rhombohedral Al₃MnSb₃Se (space group R3m) (anion: Sb) was studied in HSE06, where its hydrolysis reaction energy ΔE for SbH₃ generation equals -1.46 eV per H₂O.